Computed values

IrO2 (P42/mnm), migration of the Al interstitial
functional: DFT-r2SCAN
remark: not checked against measurements
E_m along [001]: 0.47 eV
barrier to long-range 3D migration: 2.04 eV
E_sol of Al at the highest saddle point (μ_Al = E_bulk): -0.91 eV

B4 ZnO, diffusion of the F_{O}-Vac_{O} complex, path: the lowest for long-range travel within one plane, charge +1
functional: DFT-r2SCAN
remark: not checked against measurements
activation energy for migration: 2.36 eV

theta-Al2O3 (C2/m), Ga migration by the vacancy mechanism, path: the lowest for long-range travel along one line, on Al's site, paired with a vacancy of Al, charge -3
functional: DFT-r2SCAN
remark: not checked against measurements
activation energy for migration: 2.54 eV

hexagonal GeO2, migration of the F interstitial, path: the lowest for long-range travel along one line, charge -1
functional: DFT-PBEsol
remark: not checked against measurements
activation energy for migration: 0.26 eV